## Ag<sub>2</sub>CoSn [P6<sub>3</sub>/mmc]
hybrid DFT (HSE06) results
remark: doubtful
formation energy: 0.18 eV per atom

## Ti6WO12 [R-3]
vdW-DF-cx results
remark: doubtful: it includes the strain energy of another functional's geometry
formation energy: -2.99 eV per atom

## Be<sub>3</sub>ZnS<sub>3</sub>Se [R3m]
DFT (LDA) results
formation energy: -0.97 eV per atom

## NiSn<sub>2</sub> [Pnnm]
hybrid DFT (HSE06) results
remark: doubtful: it relaxed to a cell whose proportions differ from the given one's by over 8%
formation energy: -0.15 eV per atom